Computed values

[r²SCAN+U] CoCrO4 (Cmcm), neutral Co vacancy, Co-rich: E_f = 4.7 eV
[r²SCAN] Ag2AlBS4 (I-4), neutral Al vacancy, Al-rich: E_f = 5.2 eV
[r²SCAN+rVV10] tetragonal strontium selenide (SrSe₃) (P4̄2₁m, No. 113), neutral strontium vacancy, Sr-rich growth conditions: E_f = 6.4 eV
[r²SCAN] tetragonal Mo₅B₂P (I4/mcm, No. 140), neutral boron vacancy, B-rich growth conditions: E_f = 1.7 eV
[r²SCAN] tetragonal magnesium zinc selenide (MgZn₃Se₄) (I4̄2m, No. 121), neutral magnesium vacancy, Mg-rich growth conditions: E_f = 5.2 eV
[r²SCAN] Ba2ZnO3 (C2/c), neutral Ba vacancy, site 8f at 0.23 0.21 0.35, Ba-rich: E_f = 7.1 eV
[r²SCAN+rVV10] monoclinic InSbS (C2/m, No. 12), neutral antimony vacancy, Sb-rich growth conditions: E_f = 1.5 eV
[r²SCAN] tetragonal cobalt nickel silicide (CoNiSi₄) (P4/mmm, No. 123), neutral silicon vacancy, Si-rich growth conditions: E_f = 2.2 eV